According to RPBE, Co at the Mo(110)/TiN(111) coincidence interface with N-terminated TiN (solute coverage 1 atom per 0.98 nm², 14:13 coincidence cell, 0.8° rotation, TiN strained 0.2% and -2.7%) (remark: the same calculation in r2SCAN missed its lab check; an idealized interface, with no sites tried inside the TiN; the fracture surfaces are metastable) has a Rice-Wang change in cleavage work per impurity atom (negative when embrittling), impurity left on the Mo side of the cleaved interface of -0.67 eV.

At the G0W0@r²SCAN + r²SCAN relaxation energies level, Mo_Zn in MgZnO2 (Pmc21) (chemically ordered alloy) (remark: less sure for a partly filled d or f shell; an unsure finite-size correction; the host's gap may be too narrow; not converged with the cell's size; not checked against measurements) shows an E(3+/4+) - E_VBM of 0.58 eV.

According to HSE06//r²SCAN+rVV10, the reaction O(surface) + Br2(g) → 2 Br(surface) + 1/2 O2(g) on TiO2 (anatase) (001) surface, clean before treatment, with O loss of 7.0 atoms/nm² compensated by 2 Br per lost O (in-plane supercell area: 1.28 nm2) (remark: not checked against measurements; a rebuilt layer, which a real surface needn't reach; the starting surface has a lower form) has a mean reaction energy between zero coverage and this coverage of 0.82 eV.

At the rev-vdW-DF2//r²SCAN+rVV10 level, the reaction Br* + H* → HBr(g) (recombinative desorption) at facing atoms of two dimer rows (Si-Br and Ge-H) on otherwise H-covered Si(001)-2×1 (2.36 nm² cell) (remark: not checked against measurements) shows a reaction energy to the separated products of 2.94 eV.

According to rev-vdW-DF2, an ordered monolayer of the amine C10H6F17N (R-NH2 → RNH2*, R = 1H,1H,2H,2H-perfluorodecyl) on pristine (100) face of MgO (remark: this kind of calculation missed its lab check) has an optimal packing density among 2.84, 3.25 and 3.79 (lowest energy per molecule) of 2.84 molecules/nm².

According to ωB97M-V//ωB97X-D3(BJ), the gas-phase ligand exchange SiH2(CH2CH3)(N(CH3)2) + Zn(C2H5)2 → SiH(CH2CH3)2(N(CH3)2) + ZnH(C2H5) (remark: not checked against measurements) has a heat of reaction ΔH at 298 K of -33.4 kJ mol⁻¹, a Gibbs free energy of reaction at 100 °C and 1 bar of -28.2 kJ mol⁻¹, a Gibbs free energy of reaction at 200 °C and 1 bar of -27.1 kJ mol⁻¹, a Gibbs free energy of reaction at 300 °C and 1 bar of -26.1 kJ mol⁻¹ and a Gibbs free energy of reaction at 400 °C and 1 bar of -25.2 kJ mol⁻¹.

According to r2SCAN, V_Ga–H_i in zinc-blende GaSb (F-43m) (charge -2, C3v symmetry, local vibrational mode: the 2nd highest of 2, a bend or wag of H across its bond to Sb, 2-fold degenerate) (remark: less sure, as it changed much with one k-point) has an ω_harm of 388 cm^-1 and a harmonic frequency with the defect's H replaced by D of 284 cm^-1.

According to PBEsol on rescaled r²SCAN geometries, the Ru-S pair (Ru on Mo's site and S on Mo's site) in Mo (Im-3m) (108-site supercell, 2.44 Å apart, on lattice sites 2.73 Å apart, sharing 3 host neighbours) (remark: the same calculation in r2SCAN missed its lab check on indium's pairs in Cu and Ag) has a pair binding energy (positive when binding is favorable) of 0.337 eV.

According to r²SCAN+rVV10, the reaction O-InEt2* + NH3 → O-InEt(NH2)* + C2H6 (co-reactant's ligand exchange; following O-H* + InEt3 → O-InEt2* + C2H6; the grafted In is bonded to one O and one OH of the surface) on hydroxylated α-cristobalite SiO2(101) (single silanols, 4.9 OH/nm²) (computational cell spanning 1.63 nm^2) has a top of the slab's occupied states referenced to vacuum after the step once any gaseous product has left of -6.27 eV, a position of the reacted slab's lowest empty electronic state relative to E_vac after release of any product gas of -1.35 eV and a change in slab dipole per cell along the outward normal from before to after the step, once any volatile product has left of 0.25 e Å.

At the r²SCAN with a full core hole level, an O atom (neighbours Ga at 1.86 Å (which has 4 O), Ga at 1.90 Å (5 O), Ga at 2.04 Å (5 O); 3.81 Å from the defect) at an O vacancy (charge 0; the missing O was bonded to 3 Ga; nearest metals Ga at 1.4 Å, Ga at 1.6 Å, Ga at 2.3 Å, Zn at 3.2 Å and Ga at 3.3 Å) in amorphous Ga-Zn oxide (Ga:Zn = 2:1) (remark: such values missed their lab check; a learned potential made the glass) shows a defect-induced shift of the same atom's O K-edge onset of -0.30 eV and an E_centroid(with defect) − E_centroid(without defect) for the same atom's O K-edge absorption of 0.09 eV.

At the r²SCAN+rVV10 level, a single V adatom on clean tetragonal W2N(001) (β-Mo2N structure) (remark: this method missed its lab check on metal adatoms; the adatom is metastable, as it's lower once it enters or rearranges the surface; functionals disagree on its spin; the slab's magnetism may be an artefact; the surface is metastable, as it has a lower form) shows an energy change on adsorbing an isolated atom on the surface (negative if bound) of -3.838 eV.

According to r²SCAN+rVV10, wurtzite Al0.67Sc0.33N with 8.33% Mg and 8.33% Si on the cation sublattice (σ = 0, Al24Sc16Si4Mg4N48 SQS (one configuration), homogeneous P reversal, wurtzite → h-BN-like → inverted wurtzite) (remark: not checked against measurements) has a switching barrier E_b of 92.4 meV per formula unit, an energy of the switched state relative to the initial state, with the dopant sites unchanged of 4.9 meV per formula unit and a spontaneous polarization P_s (half the switched charge along c) of 110.1 μC/cm².

At the HISS level, a regular O atom (as a self-trapping site) near the interface of SiO2 on Si3N4 (2.5 Å into the amorphous SiO2 from interface 1, at a site bonded to 2 Si) (remark: one site in one model; shallow levels aren't counted) shows a stable charge state across the a-Si3N4 band gap of 0.00 e.

At the optB88-vdW on rev-vdW-DF2 geometries level, an ordered monolayer of the amine C12H27N (R-NH2 → RNH2*, R = dodecyl) on pristine Ti(0001) (remark: not checked against measurements; r2SCAN+rVV10's magnetism here may be an artefact; a small difference, which magnifies errors; at one density or more, without spin, though the layer may be magnetic) shows a ΔE_rxn per additional molecule for a coverage change from 3.85 to 4.49 nm⁻² (exothermic if negative) of -2.1 eV and a ΔE_rxn per additional molecule for a coverage change from 4.49 to 5.39 nm⁻² (exothermic if negative) of -1.7 eV.

According to RPBE//r²SCAN+rVV10, the etch step H(g) → H (on the site's own Ge), with the surface's Ge-Ge parted (the first reaction of H• near the Ge-Ge chain bond of (*Ge)(*GeH)2GeH) on Ge(110), with one H on each top Ge atom (1.36 nm² cell) (remark: not checked against measurements) has a ΔE_rxn from isolated reactants to product of -1.08 eV.

At the r²SCAN on HSE06 geometries level, Al on Si's site next to Al on Si's site in 4H-SiC (P63mc) (4H polytype, charge 0, spin 1, on the quasi-cubic site of Si and the quasi-cubic site of Si, about Cs symmetry, nucleus: C with 3 Si at 1.85 to 1.86 Å and 1 Al at 2.00 Å, 3.15 Å from the atom with the most spin, mean of 2 alike) (remark: the ground state is unsure; probably depends on the cell's size; in a test radical the isotropic part was over 25% off the all-electron value) shows an isotropic HFCC for ¹³C of 9.75 MHz and a dipolar ¹³C hyperfine coupling constant T (A∥ = a_iso + 2T) of 5.11 MHz.

According to RPBE//rev-vdW-DF2, H2 on the Al-precovered (15.8 atoms nm⁻²), Al/Rh-terminated RhAl(110) surface (periodic surface cell of 1.01 square nanometres) (remark: the same calculation in rev-vdW-DF2 missed its lab check on clean surfaces) has an adsorption energy E_ads (negative = bound) of 0.02 eV.

At the HSE06 on r²SCAN geometries level, a Zn atom (bonded to 4 O; 3.13 Å from the defect) at an O vacancy holding one H (charge +1; as H on metal; the missing O was bonded to 4 Zn; nearest metals Zn at 1.8 Å, Zn at 1.8 Å, Zn at 2.0 Å, Zn at 2.4 Å and Zn at 3.1 Å) in amorphous InZnO_x (In/Zn = 1/2) (remark: such values missed their lab check; a learned potential made the glass) shows a ⁶⁷Zn NQCC (C_Q) of 15.2 MHz.

At the r²SCAN ΔSCF level, B on C's site next to Ge on C's site in C (Fd-3m) (charge +1, atom: C with 1 B at 1.53 Å and 3 C at 1.53 to 1.60 Å, 1.5 Å from the defect) (remark: such values missed their lab check; one k-point can split like atoms by about 0.3 eV) shows a C 1s core-electron binding energy shift (ΔCEBE) relative to the pristine lattice of 0.33 eV, an initial-state term of ΔE_B(C 1s) (defective minus perfect crystal) of 0.55 eV and a final-state contribution to the C 1s core-level shift relative to the perfect crystal of -0.22 eV.

According to optB86b-vdW on r²SCAN geometries, vacancy-mediated migration of magnesium in MoP (P-6m2) (substitutional on the Mo site, paired with V_Mo) (remark: not checked against measurements; a structure wasn't relaxed in its final electronic state; a saddle isn't fully relaxed; activation energies built on it missed their lab check) has a barrier to migration parallel to the (001) plane of 3.92 eV, an upper bound on the migration barrier for three-dimensional diffusion of 5.49 eV and an E_saddle,max (solute hops) − E_min (solute–vacancy pair) of 0.98 eV.

According to rev-vdW-DF2, the band of the Hf-O stretch of OH bonded to Ga and Hf (one mode per cell) at the reacting site after the step O-H* + HfCl4 → O-HfCl3* + HCl on amorphous InGaZnO4 surface carrying 6.9 × 10¹⁴ OH/cm² (slab model with a cell area of 1.2 nm²) (remark: one small patch, and a learned potential made the glass; the product may have lower forms) has a d_avg of the bonds involved in the stretching mode of 2.143 Å.

According to LC-ωPBE-D3(BJ)/SMD//B3LYP-D4 with no outer waters and a literature proton hydration energy, the aqueous half-reaction [Cu(C5HF6O2)(H2O)4]⁺ + e⁻ ⇌ [Cu(C5HF6O2)(H2O)2] + 2 H2O (ligand, in any protonation state: hexafluoroacetylacetonate) (remark: the same calculation in ωB97M-V/SMD missed its lab check; the method's mean absolute error on like measurements is 0.44 V) has an E°_red (vs. SHE) of 0.52 V.

At the r²SCAN with semicore states level, an O atom (bonded to 2 In and 1 Zn at 1.89 to 2.10 Å) in non-crystalline In–Ga–Zn oxide with [In]:[Ga]:[Zn] = 2:1:3 (melt-quench model no. 7, without defects) (remark: such values missed their lab check; a learned potential made the glass) shows a ¹⁷O QCC (C_Q) of 4.52 MHz.

According to LC-ωPBE-D3(BJ)/SMD//B3LYP-D4, the aqueous reaction HCl + Sc(OH)2(OScCl2(H2O))(H2O) → ScCl3(H2O) + Sc(OH)3(H2O) (undissociated molecules at 1 mol/L in pure water, no explicit solvent) (remark: checked against only a few measurements) has a G(products) − G(reactants) at 25 °C of 1.6 kJ mol⁻¹.